{"compound": "(101) surface of α-cristobalite SiO2 with 4.9 NH2 groups per nm²", "system": "band of the rock of NH2 bonded to Si (mixed with the motion of the slab's own bonds; 3 modes per cell) at the reacting site before the step N-H* + Hf(NEtMe)4 → N-Hf(NEtMe)3* + HNEtMe, 1.6 nm² cell", "method": "PBEsol", "remark": "not checked against measurements; one of several forms of this termination; rough, from few k-points", "infrared intensity (per cell, summed over both in-plane directions) [km/mol]": 450}
{"compound": "H-terminated Si(110) (apart from the reaction site)", "system": "band of the bend of SiH bonded to three Si (4 modes per cell) at the reacting site before the step BH3(g) → BH2* + H* (at two bonded surface atoms (bare Si and bare Si)), 1.3 nm² cell", "method": "r2SCAN+rVV10", "remark": "not checked against measurements; this method's intensities are noisy on Si and Ge, and weak ones by twofold or more", "infrared intensity (per cell, field normal to the surface) [km/mol]": 2.1}
{"compound": "NH2/NH-terminated β-Si3N4(0001) (6.0 NH2 nm⁻², 6.0 NH nm⁻²)", "system": "band of the torsion of CH3 bonded to N (the lower in wavenumber of 2 such; one mode per cell) at the reacting site after the step N-H* + HfCp(NMe2)3 → N-Hf(C5H5)(NMe2)2* + HNMe2, 1.5 nm² cell", "method": "PBEsol", "remark": "not checked against measurements; the product may have lower forms; less sure, as it couples to atoms that were held", "infrared intensity (per cell, field normal to the surface) [km/mol]": 0.0}